ωB97X-D3(BJ) gives gaseous IrCl3(OH) (name: trichloro(hydroxo)iridium) a widest Cl–Ir–O angle of 178 degrees.